{"formula": "InN (P63mc) with Ge on 2.78% of the In sites (8.9×10²⁰ cm⁻³)", "case": "periodic array of neutral dopants, at the undoped r2SCAN lattice, site symmetry 3m", "xc": "r2SCAN", "remark": "not checked against measurements", "⟨dNN⟩ around Ge [Å]": 1.924, "smallest interatomic separation between Ge and its nearest neighbors (NN) [Å]": 1.918, "longest Ge nearest-neighbor bond length [Å]": 1.926, "off-site displacement of the germanium atom [Å]": 0.01, "average nearest-neighbor distance of the replaced atom in the undoped crystal [Å]": 2.163}
{"formula": "Ge-substituted γ-InSe (R3m, 2% Ge on the In site, 3.4×10²⁰ cm⁻³)", "case": "bulk layered crystal, periodic array of neutral dopants, site beside 3 Se and 1 In (in its layer's upper half, along z), at the undoped r2SCAN+rVV10 lattice, site symmetry 3m", "xc": "r2SCAN+rVV10", "remark": "not checked against measurements; another form is close in energy, and other methods may prefer it", "⟨dNN⟩ around Ge [Å]": 2.618, "smallest interatomic separation between Ge and its nearest neighbors (NN) [Å]": 2.543, "longest Ge nearest-neighbor bond length [Å]": 2.841, "off-site displacement of the germanium atom [Å]": 0.11, "net magnetic moment per dopant [μ_B]": 0.93, "average nearest-neighbor distance of the replaced atom in the undoped crystal [Å]": 2.680}